Calculated properties

DFT (r2SCAN) predicts that Ba2LaO3 (C2/m) has a calculated VBM–CBM gap of 0.00 eV.
HSE12s gives the (001) Ag$_2$Cu$_5$ surface (I4/mmm, No. 139) (film thickness 11.9 Å) a calculated VBM–CBM gap of 0.00 eV.
hybrid DFT (HSE06) predicts that a thin (100)-oriented layer of MgLaIrGe$_2$ (thickness ≈ 12 Å, Sc substituted for the outermost La) has a calculated VBM–CBM gap of 0.00 eV.
DFT (r2SCAN) gives Pb4SSe2Te (R3m) a calculated VBM–CBM gap of 0.77 eV.
DFT (LDA) gives the (100) Au$_9$Sn surface (C2/m, No. 12) (film thickness 9.3 Å) a calculated VBM–CBM gap of 0.00 eV.
hybrid DFT (HSE06) predicts that HfV (Pm-3m) has a calculated VBM–CBM gap of 0.00 eV.
HSE03 predicts that BeHgZn₂S₄ (R3m, no. 160) has a calculated VBM–CBM gap of 1.85 eV.
AM05 gives PdAu$_3$ (P6$_3$/mmc, No. 194) a calculated VBM–CBM gap of 0.00 eV.